CmCu2P2 in P-3m1 by r2SCAN meta-GGA => local magnetic moment on Cm 6.66 μB, on-site magnetic moment m_Cu -0.05 μB, on-site magnetic moment m_P -0.08 μB
shandite-type Ni<sub>3</sub>Pb<sub>2</sub>Se<sub>2</sub> by r2SCAN meta-GGA => on-site magnetic moment m_Ni 0.11 μB
Co<sub>3</sub>Ir<sub>2</sub>Pt<sub>2</sub> in C2/m by r2SCAN meta-GGA => on-site magnetic moment m_Ir 0.38 μB, on-site magnetic moment m_Pt 0.31 μB
Hg3USe2Cl6 in C2/m by r²SCAN+rVV10 => on-site magnetic moment m_U 1.87 μB
Ti<sub>2</sub>MnRu in Fm-3m by r2SCAN meta-GGA => on-site magnetic moment m_Ti -0.50 μB, on-site magnetic moment m_Mn 1.71 μB, on-site magnetic moment m_Ru 0.24 μB
Ba<sub>2</sub>MgAlSi<sub>2</sub> in Ibam by r2SCAN meta-GGA => on-site magnetic moment m_Ba 0.09 μB
InV(BF<sub>4</sub>)F<sub>2</sub> in P1 by r²SCAN+U+rVV10 => on-site magnetic moment m_V 2.18 μB
Hg3FeO2F6 in R-3m by r²SCAN+U+rVV10 => on-site magnetic moment m_Hg 0.03 μB, on-site magnetic moment m_Fe 4.05 μB, on-site magnetic moment m_O 0.35 μB, on-site magnetic moment m_F 0.08 μB
TlPbMnCl<sub>6</sub> in P1 by r²SCAN+U+rVV10 => on-site magnetic moment m_Mn 3.75 μB
Nb<sub>2</sub>VCo<sub>3</sub> in P6<sub>3</sub>/mmc by r2SCAN meta-GGA => on-site magnetic moment m_Nb 0.12 μB, on-site magnetic moment m_V -0.23 μB
K<sub>3</sub>Sr<sub>3</sub>OsO<sub>8</sub> in R-3m by r2SCAN meta-GGA => on-site magnetic moment m_Os 0.44 μB
La6Co13Tl in I4/mcm by r2SCAN meta-GGA => on-site magnetic moment m_Tl -0.06 μB
C24H22CuN4O8 in P-1 by r²SCAN+rVV10 => on-site magnetic moment m_Cu 0.66 μB
Rh<sub>2</sub>FeSn in I4/mmm by r2SCAN meta-GGA => on-site magnetic moment m_Rh 0.43 μB, on-site magnetic moment m_Fe 3.38 μB
Co2Rh3Ir3 in Immm by r2SCAN meta-GGA => on-site magnetic moment m_Co 2.06 μB
TiMnAl<sub>2</sub> in Cmcm by r2SCAN meta-GGA => on-site magnetic moment m_Ti -0.57 μB, on-site magnetic moment m_Mn 3.19 μB